Q: What does DFT-HSE06 give for a substitutional nitrogen dopant paired with a substitutional aluminum dopant (N$_\text{C}$–Al$_\text{C}$) in cubic diamond (C) (charge +1, spin 1/2, about Cs symmetry, nucleus: C with 4 C at 1.49 to 1.56 Å, 1.49 Å from the atom with the most spin, mean of 2 alike) (remark: probably depends on the cell's size)?
A: The ¹³C Fermi contact term a is -6.49 MHz, the b(¹³C) (where A∥ = a + 2b) is 2.05 MHz, the Voronoi spin population of the atom is 0.008 electrons, the PAW-sphere s spin population of the atom is -0.001 electrons and the p-projected spin magnetization within the atom's PAW sphere is 0.004 electrons.

Task: estimate the r²SCAN on HSE06 geometries result for vanadium (V, which isn't a vacancy) on Si's site in 3C-SiC (F-43m) (3C polytype, charge 0, spin 1/2, about D2d symmetry, nucleus: C with 3 Si at 1.87 to 1.88 Å and 1 V at 1.96 Å, 1.96 Å from the atom with the most spin, mean of 4 alike) (remark: in a test radical the isotropic part was over 25% off the all-electron value).
Answer: ¹³C Fermi contact term a -16.4 MHz and b(¹³C) (where A∥ = a + 2b) 0.69 MHz